DFT results

| Formula | Symmetry | System | Theory | DOS near EF (about ±0.4 eV) [states/eV per atom] |
|---|---|---|---|---|
| Hf5 Sb3 Zn1 | P63/mcm, #193 | neutral V_Zn defect, 36-atom cell | r2SCAN | 0.504 |